Computed values

LiPd₄HgAl₂ in R3̄m was studied in PET-OMat-S (machine-learned potential), where its bulk modulus K equals 108 GPa.